First-principles data

compound & case & theory & remark & change in the ferromagnetic slab's spin moment on coating [μB per molecule] \\
\hline
bare Co(0001) substrate & ordered monolayer of the alcohol C10H5F17O (R-OH → RO* + ½ H2, R = 1H,1H,2H,2H-perfluorodecyl), coverage 3.81 molecules nm⁻², 2 per surface cell & r2SCAN+rVV10 on rev-vdW-DF2 geometries & not checked against measurements; uncertain by about 0.2 μB & 0.5 \\
bare Ni(111) & ordered monolayer of the phosphonic acid C18H39O3P (R-PO(OH)2 → RPO3* + H2, R = octadecyl), 4.81 molecules per nm², 1 per cell & rev-vdW-DF2 & not checked against measurements; uncertain by about 0.2 μB & 0.7 \\